With r²SCAN, we obtain for the Va_P–Si_In complex in InP (indium(III) phosphide) (charge 0, Cs symmetry, local vibrational mode: the 5th highest of 6, in a phonon gap) a share of the mode's kinetic energy (on a P 2.36 Å from the defect's Si, the lower in share of 2 such) of 0.03 and an angle of the motion from a ⟨111⟩ direction (for the defect's Si) of 8 degrees.